Computed values

Compound  Space group  Functional  2p-projected electron count per O site in the occupied bands  Oxygen 2p band centre (filled states only, valence band top at zero) [eV]  2p-projected electron count per F site in the occupied bands  Fluorine 2p band centre (filled states only, valence band top at zero) [eV]
(NH4)2PO3F·H2O  P21/c  r2SCAN+rVV10  5.0  -2.20  5.6  -4.88